Computed values

| crystal | symmetry | case | method | calculated minimum direct band gap [eV] |
|---|---|---|---|---|
| Sc<sub>2</sub>MgO<sub>4</sub> | R3m | - | HSE06 | 5.043 |
| Al2BP3 | P3m1 | at 4.5 GPa | WC | 1.366 |